Computed values

Within DFT-r2SCAN, Zr2ON2 (Ibca) is found to have a volumetric mass density of 5.77 g/cc, an energy relative to the most stable decomposition products of 11 meV per atom and a cohesive energy Ec of 7.14 eV per atom. Within r2SCAN+rVV10, In2Si2O7 (C2/m) is found to have a splitting between the lowest and next conduction bands at the conduction band minimum of 3.61 eV, a smallest separation ΔE_min to the next band for near-edge hole states of 0.00 eV, a minimum eigenvalue of the hole effective-mass tensor of 2.49 m₀, a maximum eigenvalue of the hole effective-mass tensor of 16.05 m₀, a splitting between the spin-up and spin-down valence band maxima of 0.00 eV and an energy separation between the highest and second-highest valence bands at the VBM k-point of 0.41 eV. cubic Cs₂Sn₂W₃O₁₂ (P2₁3, No. 198) was studied in DFT-HSE06, where its computed bandgap energy equals 4.72 eV. Within revTPSS, TiRu8Ge3Si4 (Pm-3m) is found to have a formation enthalpy of -0.65 eV per atom.